DFT results

When Y3Sc3Ni (space group C2/m) is calculated with r2SCAN, the magnetization M is 0.0 μB/atom.
We ran r2SCAN+rVV10 shifted to the HSE06 gap on WAs₂O₈ (space group C2/m, monoclinic) and found that its E_onset (direct absorption, α = 1/μm) is 4.50 eV, its calculated offset of the absorption onset above the band gap is 0.37 eV, its E_onset (direct absorption, α = 10/μm) is 5.18 eV, its direct-transition absorption coefficient α(589 nm) is 0.00 per μm and its ideal PCE at 0.5 μm absorber thickness (direct transitions only) is 0.0 %.
When RbGd₂CuSe₄ (space group Cmcm, orthorhombic) is calculated with r2SCAN+rVV10, the rigidity modulus is 27.8 GPa, the Young's modulus E is 70.5 GPa, the Poisson's ratio ν is 0.27, the ρ is 6.12 g/cm^3, the bulk modulus is 50.4 GPa and the elastic anisotropy index Aᵁ is 0.44.
When CrNi₁₂Si₃ (space group P4/mmm, tetragonal) is calculated with r2SCAN, the intraband plasma frequency is 1.91 eV, the Fermi velocity vF (rms) is 1.56 ×10⁵ m/s, the ρ0λ product is 24.0 ×10⁻¹⁶ Ω m², the smallest intraband plasma frequency is 1.46 eV, the maximum Drude plasma frequency is 2.10 eV and the resistivity scaling figure of merit ρλ for the best axis is 20.2 ×10⁻¹⁶ Ω m².